Compound & System & Functional & Remark & ΔIIR gained per cell (equal-height single line) [km/mol] \\
\hline
a-SiO2 with 4.1 surface OH sites per nm² & gain peak (mostly the symmetric C-H stretch of CH3 bonded to N) in the infrared difference spectrum (after less before, reacting groups only, field normal to the surface, 20 cm-1 line width) of the step O-H* + SiMe3(NMe2) → O-SiMe2(NMe2)* + CH4, 1.5 nm² cell & r2SCAN+rVV10 & not checked against measurements; one small patch, and a learned potential made the glass; noisy force constants; the product may have lower forms & 9.0 \\
clean Si(001)-(2×1) surface & gain peak (mostly the symmetric Si-H stretch of SiH3 bonded to Ge) in the infrared difference spectrum (after less before, reacting groups only, field normal to the surface, 20 cm-1 line width) of the step SiH4(g) → SiH3* + H* (at neighbouring atoms of two dimers in one row (bare Si and bare Ge)), 2.4 nm² cell & r2SCAN+rVV10 & not checked against measurements; this method's intensities are noisy on Si and Ge, and weak ones by twofold or more; the product may have lower forms & 22 \\